Calculated properties

La2PtAuAl6 (P4mm, #99)
functional: r2SCAN meta-GGA
resistivity at 300 K with current parallel to a: 24 μΩ·cm
resistivity parallel to c at 300 K: 36 μΩ·cm

IrAuSn2 (P-3m1)
functional: PBEsol + SOC
resistivity at 300 K with current parallel to a: 11 μΩ·cm
resistivity parallel to c at 300 K: 36 μΩ·cm

Pt2Mo-type VNi2 (Immm, #71)
functional: r2SCAN meta-GGA
resistivity at 300 K with current parallel to a: 9.2 μΩ·cm
b-axis resistivity at 300 K: 13 μΩ·cm
resistivity parallel to c at 300 K: 41 μΩ·cm

CaNi2P2 (I4/mmm)
functional: r2SCAN meta-GGA
resistivity at 300 K with current parallel to a: 18 μΩ·cm
resistivity parallel to c at 300 K: 9.6 μΩ·cm

TiNiSi-type MnNiSi
functional: DFT (PBEsol)
resistivity at 300 K with current parallel to a: 26 μΩ·cm
b-axis resistivity at 300 K: 23 μΩ·cm
resistivity parallel to c at 300 K: 32 μΩ·cm

ZrNi4P2 (P4_2/mnm, #136)
functional: r2SCAN meta-GGA
resistivity at 300 K with current parallel to a: 47 μΩ·cm
resistivity parallel to c at 300 K: 37 μΩ·cm

LaPtGe2 (Cmcm)
functional: PBEsol + SOC
resistivity at 300 K with current parallel to a: 27 μΩ·cm
b-axis resistivity at 300 K: 80 μΩ·cm
resistivity parallel to c at 300 K: 31 μΩ·cm

Y2Au (Pnma)
functional: PBEsol + SOC
resistivity at 300 K with current parallel to a: 91 μΩ·cm
b-axis resistivity at 300 K: 98 μΩ·cm
resistivity parallel to c at 300 K: 140 μΩ·cm

Ti4GaN2 (Cmcm, #63)
functional: r2SCAN meta-GGA
resistivity at 300 K with current parallel to a: 19 μΩ·cm
b-axis resistivity at 300 K: 77 μΩ·cm
resistivity parallel to c at 300 K: 53 μΩ·cm

LaPdAu4 (P-6m2)
functional: r2SCAN meta-GGA
resistivity at 300 K with current parallel to a: 56 μΩ·cm
resistivity parallel to c at 300 K: 19 μΩ·cm

LaY5In6 (Immm, #71)
functional: r2SCAN meta-GGA
resistivity at 300 K with current parallel to a: 34 μΩ·cm
b-axis resistivity at 300 K: 43 μΩ·cm
resistivity parallel to c at 300 K: 39 μΩ·cm

Hf6RhSb2 (P-62m, #189)
functional: PBEsol + SOC
resistivity at 300 K with current parallel to a: 130 μΩ·cm
resistivity parallel to c at 300 K: 20 μΩ·cm

Y4TeS3 (P6_3/mmc, #194)
functional: r2SCAN meta-GGA
resistivity at 300 K with current parallel to a: 48 μΩ·cm
resistivity parallel to c at 300 K: 150 μΩ·cm

Zr3O (P6322)
functional: r2SCAN meta-GGA
resistivity at 300 K with current parallel to a: 180 μΩ·cm
resistivity parallel to c at 300 K: 65 μΩ·cm

C40 TaSi2
functional: r2SCAN meta-GGA
resistivity at 300 K with current parallel to a: 37 μΩ·cm
resistivity parallel to c at 300 K: 20 μΩ·cm
experiment: resistivity 40.1 μΩ cm (CrSi2 type, single crystal, in the basal plane, 298 K), resistivity 20.2 μΩ cm (CrSi2 type, single crystal, along c, 298 K)

Ir5Sn7 (I4mm, #107)
functional: PBEsol + SOC
resistivity at 300 K with current parallel to a: 93 μΩ·cm
resistivity parallel to c at 300 K: 120 μΩ·cm